r2SCAN meta-GGA run on Ta3Zr2NbN3 in Cm, +0.5% biaxial strain in the (001) plane finished: unit-cell parameter a = 5.438 Å, lattice parameter b = 9.368 Å, lattice constant c = 5.015 Å, density = 11.18 g/cm³, average distance from each atom to its closest neighbor = 2.179 Å, minimum distance from Nb to its nearest neighbors = 2.207 Å
r2SCAN meta-GGA run on Ni3In2Sb2 in C2/m, (001) plane strained biaxially by +3% finished: unit-cell parameter a = 12.74 Å, lattice parameter b = 4.227 Å, lattice constant c = 4.956 Å, density = 8.252 g/cm³, average distance from each atom to its closest neighbor = 2.575 Å, minimum distance from Ni to its nearest neighbors = 2.527 Å
GGA-PBEsol run on NbBGe2 in R3m, at 20 gigapascals finished: unit-cell parameter a = 3.061 Å, lattice constant c = 19.70 Å, density = 7.759 g/cm³, average distance from each atom to its closest neighbor = 2.291 Å, minimum distance from B to its nearest neighbors = 2.137 Å, maximum first-shell B–neighbour separation r_max = 2.222 Å
r2SCAN meta-GGA run on La2WO6 in P212121, uniaxial [010] strain of +1% finished: unit-cell parameter a = 5.458 Å, lattice parameter b = 9.517 Å, lattice constant c = 10.35 Å, density = 6.891 g/cm³, average distance from each atom to its closest neighbor = 2.032 Å, minimum distance from La to its nearest neighbors = 2.359 Å
rev-vdW-DF2 run on TiPbS2Se2 in P3m1, +0.75% biaxial strain in the (0001) plane finished: unit-cell parameter a = 3.710 Å, lattice constant c = 11.77 Å, density = 5.648 g/cm³, average distance from each atom to its closest neighbor = 2.620 Å, minimum distance from Ti to its nearest neighbors = 2.468 Å, maximum first-shell Ti–neighbour separation r_max = 2.629 Å
r2SCAN meta-GGA run on AgPt3Au2 in C2, (001) plane strained biaxially by +0.8% finished: unit-cell parameter a = 4.962 Å, lattice parameter b = 8.634 Å, lattice constant c = 4.835 Å, density = 18.36 g/cm³, average distance from each atom to its closest neighbor = 2.792 Å, minimum distance from Ag to its nearest neighbors = 2.818 Å
GGA-PBEsol run on ScB4As5 in R3m finished: unit-cell parameter a = 3.362 Å, lattice constant c = 47.22 Å, density = 4.989 g/cm³, average distance from each atom to its closest neighbor = 2.125 Å
GGA-PBE run on WGe2SiO8 in Immm, (001) plane strained biaxially by +2.4% finished: unit-cell parameter a = 6.110 Å, lattice parameter b = 6.428 Å, lattice constant c = 6.321 Å, density = 6.490 g/cm³, average distance from each atom to its closest neighbor = 1.895 Å, minimum distance from O to its nearest neighbors = 1.846 Å